First-principles data

At the DFT-r2SCAN level, monoclinic Cu2CdSiTe2S2 in C2 shows an elastic stiffness constant C11 of 98.3 GPa, an elastic stiffness constant C12 of 53.3 GPa, an elastic stiffness constant C13 of 41.5 GPa, an elastic stiffness constant C22 of 89.7 GPa, an elastic stiffness constant C23 of 55.7 GPa and an elastic stiffness constant C33 of 98.0 GPa.
At the DFT-r2SCAN level, tetragonal LaB2C2 in P4/mbm shows a highest phonon frequency ω_max of 1284 cm-1, a mean vibrational frequency of 573 cm-1, a ΘD from the first moment of the phonon DOS of 1099 K, a width of the largest phonon bandgap of 98 cm-1, a vibrational energy at 0 K of 106.6 meV per atom and a cV(298 K) of 0.388 J/g·K.